[hybrid DFT (HSE06)] BaITe(010) surface (Immm), film 16.2 angstroms in thickness: average nearest-neighbor distance = 3.234 Å, film thickness (nucleus to nucleus) = 16.09 Å, shortest interatomic distance = 2.767 Å